PdPt₂Co₃O₆ (space group C2/m, no. 12), (010)-oriented surface, slab thickness = 12.7 Å by SevenNet-0 (machine-learned potential) => surface energy σ 0.66 J m-2